Simulation summary

formula	case	functional	remark	result
I in place of one Si atom 3.0 Å below the Co/Si-terminated CoSi(100) surface	-	RPBE on rescaled rev-vdW-DF2 geometries	the same calculation in rev-vdW-DF2 missed its lab check on pure metals; the clean slab may be magnetic	substitution energy (I taken from gaseous HI minus ½ H2, Si returned to solid Si) 5.50 eV
Ag substituting for one Pt atom at a depth of 4.0 Å in Si-terminated PtSi(011)	axes b < a < c	rev-vdW-DF2	this method missed its lab check on pure metals	substitution energy (Ag taken from solid Ag, Pt returned to solid Pt) 2.07 eV
one Hf dopant at a first-layer Al lattice site of the Al(111) slab	-	BEEF-vdW on rescaled rev-vdW-DF2 geometries	the same calculation in rev-vdW-DF2 missed its lab check on pure metals	substitution energy (Hf taken from solid Hf, Al returned to solid Al) -0.53 eV; segregation energy (from the like site 4.7 Å deep, negative if this site is favored) 0.56 eV
Ti substituting for one Mo atom at a depth of 2.4 Å in Si-terminated Mo3Si(110)	-	RPBE on rescaled rev-vdW-DF2 geometries	the same calculation in rev-vdW-DF2 missed its lab check on pure metals	substitution energy (Ti taken from solid Ti, Mo returned to solid Mo) -0.58 eV; segregation energy (from the like site 4.1 Å deep, negative if this site is favored) 0.17 eV
Br substituting for one Si atom at a depth of 0.4 Å in Sc-terminated ScSi(010)	axes c < a < b, Br relaxes off the site	RPBE on rescaled rev-vdW-DF2 geometries	the same calculation in rev-vdW-DF2 missed its lab check on pure metals	substitution energy (Br taken from gaseous HBr minus ½ H2, Si returned to solid Si) -1.00 eV; segregation energy (from the like site 5.4 Å deep, negative if this site is favored) -2.98 eV
N in place of one Ir atom 2.3 Å below the Al/Ir-terminated IrAl(110) surface	N relaxes off the site	rev-vdW-DF2	this method missed its lab check on pure metals	substitution energy (N taken from gaseous NH3 minus 3/2 H2, Ir returned to solid Ir) 3.26 eV; segregation energy (from the like site 4.4 Å deep, negative if this site is favored) -0.37 eV
Sn replacing one Ni atom at a depth of 0.7 Å in Ni-terminated δ-Ni2Si(100)	axes b < a < c, Sn relaxes off the site	BEEF-vdW on rescaled rev-vdW-DF2 geometries	the same calculation in rev-vdW-DF2 missed its lab check on pure metals; the clean slab may be magnetic	substitution energy (Sn taken from solid α-Sn, Ni returned to ferromagnetic solid Ni) -0.04 eV
single Mg_Mo defect on a site 0.7 Å under the stepped (321) surface of Mo	-	r2SCAN+rVV10 on rescaled rev-vdW-DF2 geometries	the same calculation in rev-vdW-DF2 missed its lab check on pure metals	substitution energy (Mg taken from solid Mg, Mo returned to solid Mo) -0.38 eV; segregation energy (from the like site 4.0 Å deep, negative if this site is favored) -1.23 eV
one Sb dopant at a first-layer Rh lattice site of the Rh(110) slab	-	r2SCAN+rVV10 on rescaled rev-vdW-DF2 geometries	the same calculation in rev-vdW-DF2 missed its lab check on pure metals	substitution energy (Sb taken from gaseous SbH3 minus 3/2 H2, Rh returned to solid Rh) -4.07 eV; segregation energy (from the like site 5.2 Å deep, negative if this site is favored) -2.19 eV
substitutional I impurity at a lattice site 4.6 Å beneath the (100) surface of W	-	rev-vdW-DF2	this method missed its lab check on pure metals	substitution energy (I taken from gaseous HI minus ½ H2, W returned to solid W) 5.14 eV
B in place of one Si atom 0.6 Å below the Si-terminated hexagonal MoSi2(10-11) surface	-	RPBE on rescaled rev-vdW-DF2 geometries	the same calculation in rev-vdW-DF2 missed its lab check on pure metals	substitution energy (B taken from gaseous BH3 minus 3/2 H2, Si returned to solid Si) 0.44 eV; segregation energy (from the like site 4.5 Å deep, negative if this site is favored) -0.18 eV
C substituting for one Ir atom at a depth of 0.8 Å in Si-terminated IrSi(011)	axes b < a < c, C relaxes off the site	BEEF-vdW on rescaled rev-vdW-DF2 geometries	the same calculation in rev-vdW-DF2 missed its lab check on pure metals	substitution energy (C taken from gaseous CH4 minus 2 H2, Ir returned to solid Ir) 4.12 eV
substitutional Mo at the Ni site 1.7 Å below the Ni/Si-terminated NiSi(111) surface	axes b < a < c	BEEF-vdW on rescaled rev-vdW-DF2 geometries	the same calculation in rev-vdW-DF2 missed its lab check on pure metals	substitution energy (Mo taken from solid Mo, Ni returned to ferromagnetic solid Ni) 1.28 eV; segregation energy (from the like site 4.0 Å deep, negative if this site is favored) -0.03 eV
Ti in place of one Al atom in the top plane of the Al/Sc-terminated Al3Sc(111) surface	-	rev-vdW-DF2	this method missed its lab check on pure metals; not fully relaxed; magnetic, but relaxed without spin	substitution energy (Ti taken from solid Ti, Al returned to solid Al) 1.04 eV; segregation energy (from the like site 4.9 Å deep, negative if this site is favored) 0.18 eV
single Ru-for-Ti substitution 1.8 Å under the terminating Si plane of C54 TiSi2(111)	axes a < b < c	RPBE on rescaled rev-vdW-DF2 geometries	the same calculation in rev-vdW-DF2 missed its lab check on pure metals; the clean surface is partly reconstructed	substitution energy (Ru taken from solid Ru, Ti returned to solid Ti) 0.68 eV; segregation energy (from the like site 4.7 Å deep, negative if this site is favored) 0.08 eV
one Mo atom filling a single Si vacancy in the top atomic layer of the Si-terminated (111) facet of NiSi2	Mo relaxes off the site	rev-vdW-DF2	this method missed its lab check on pure metals	substitution energy (Mo taken from solid Mo, Si returned to solid Si) 0.53 eV; segregation energy (from the like site 4.6 Å deep, negative if this site is favored) -0.30 eV
O in place of one Ti atom 1.3 Å below the Al-terminated γ-TiAl(110) surface	indices of the four-atom cell, O relaxes off the site	RPBE on rescaled rev-vdW-DF2 geometries	the same calculation in rev-vdW-DF2 missed its lab check on pure metals	substitution energy (O taken from gaseous H2O minus H2, Ti returned to solid Ti) -0.04 eV; segregation energy (from the like site 4.2 Å deep, negative if this site is favored) -0.64 eV
substitutional Mn impurity at a lattice site 2.1 Å beneath the (111) surface of Cu	-	rev-vdW-DF2	this method missed its lab check on pure metals	substitution energy (Mn taken from a free Mn atom, Cu returned to solid Cu) -3.40 eV; segregation energy (from the like site 4.1 Å deep, negative if this site is favored) 0.03 eV
substitutional P impurity at a lattice site 4.5 Å beneath the (111) surface of Pd	-	RPBE on rescaled rev-vdW-DF2 geometries	the same calculation in rev-vdW-DF2 missed its lab check on pure metals	substitution energy (P taken from gaseous PH3 minus 3/2 H2, Pd returned to solid Pd) -0.81 eV
one C atom filling a single Si vacancy in the top atomic layer of the Si-terminated (111) facet of CoSi2	-	BEEF-vdW on rescaled rev-vdW-DF2 geometries	the same calculation in rev-vdW-DF2 missed its lab check on pure metals; the thin clean slab is slightly more stable with its upper planes slid	substitution energy (C taken from gaseous CH4 minus 2 H2, Si returned to solid Si) 3.64 eV
Ru in place of one Al atom 1.1 Å below the Al-terminated Al3Ta(110) surface	-	r2SCAN+rVV10 on rescaled rev-vdW-DF2 geometries	the same calculation in rev-vdW-DF2 missed its lab check on pure metals	substitution energy (Ru taken from solid Ru, Al returned to solid Al) 0.65 eV; segregation energy (from the like site 4.0 Å deep, negative if this site is favored) -0.69 eV
substitutional C at the Al site 4.2 Å below the Al/Ni-terminated NiAl(110) surface	C relaxes off the site	r2SCAN+rVV10 on rescaled rev-vdW-DF2 geometries	the same calculation in rev-vdW-DF2 missed its lab check on pure metals; metastable, as a structure with a displaced host atom lies lower	substitution energy (C taken from gaseous CH4 minus 2 H2, Al returned to solid Al) 5.77 eV
O_Si in TaSi2(10-12) (Si termination, depth 0.4 Å)	O relaxes off the site	BEEF-vdW on rescaled rev-vdW-DF2 geometries	the same calculation in rev-vdW-DF2 missed its lab check on pure metals	substitution energy (O taken from gaseous H2O minus H2, Si returned to solid Si) -0.59 eV; segregation energy (from the like site 4.2 Å deep, negative if this site is favored) -3.47 eV
N in place of one Pt atom in the top plane of the Pt(111) surface	N relaxes off the site	r2SCAN+rVV10 on rescaled rev-vdW-DF2 geometries	the same calculation in rev-vdW-DF2 missed its lab check on pure metals; metastable, as a structure with a displaced host atom lies lower	substitution energy (N taken from gaseous NH3 minus 3/2 H2, Pt returned to solid Pt) 2.53 eV; segregation energy (from the like site 4.6 Å deep, negative if this site is favored) -0.81 eV
Si substituting for one Ti atom at a depth of 1.3 Å in Al-terminated Al3Ti(110)	Si relaxes off the site	rev-vdW-DF2	this method missed its lab check on pure metals	substitution energy (Si taken from solid Si, Ti returned to solid Ti) 2.22 eV; segregation energy (from the like site 4.0 Å deep, negative if this site is favored) 0.23 eV
Cu_Al in CuAl2(001) (θ phase, Al termination, depth 2.3 Å)	-	rev-vdW-DF2	this method missed its lab check on pure metals	substitution energy (Cu taken from solid Cu, Al returned to solid Al) 0.25 eV; segregation energy (from the like site 4.7 Å deep, negative if this site is favored) -0.05 eV
substitutional Mo impurity at a lattice site 3.8 Å beneath the (100) surface of Ir	-	r2SCAN+rVV10 on rescaled rev-vdW-DF2 geometries	the same calculation in rev-vdW-DF2 missed its lab check on pure metals; the real surface reconstructs, unlike this one	substitution energy (Mo taken from solid Mo, Ir returned to solid Ir) -0.99 eV
single Pt impurity on a lattice site in the uppermost plane of the stepped (10-15) surface of Ru	-	BEEF-vdW on rescaled rev-vdW-DF2 geometries	the same calculation in rev-vdW-DF2 missed its lab check on pure metals	substitution energy (Pt taken from solid Pt, Ru returned to solid Ru) -0.83 eV; segregation energy (from the like site 3.9 Å deep, negative if this site is favored) -0.87 eV
Ta-site Ir in amorphous Ta75Si25	mean over sites	PBEsol on r2SCAN geometries	not checked against measurements; a learned potential made the glass	substitution energy (against bulk Ir and bulk Ta) -1.13 eV
Pt_Si in NbSi2(10-12) (Si termination, depth 0.4 Å)	-	r2SCAN+rVV10 on rescaled rev-vdW-DF2 geometries	the same calculation in rev-vdW-DF2 missed its lab check on pure metals	substitution energy (Pt taken from solid Pt, Si returned to solid Si) 0.51 eV; segregation energy (from the like site 4.1 Å deep, negative if this site is favored) -0.69 eV
W_Al in RuAl(100) (Al termination, depth 2.8 Å)	-	RPBE on rescaled rev-vdW-DF2 geometries	the same calculation in rev-vdW-DF2 missed its lab check on pure metals	substitution energy (W taken from solid W, Al returned to solid Al) 0.58 eV; segregation energy (from the like site 5.8 Å deep, negative if this site is favored) 0.29 eV
Zr-site Ir in amorphous Ni50Zr50	mean over sites	PBEsol on r2SCAN geometries	not checked against measurements; a learned potential made the glass; only 2 sites gave a value	substitution energy (against bulk Ir and bulk Zr) -0.71 eV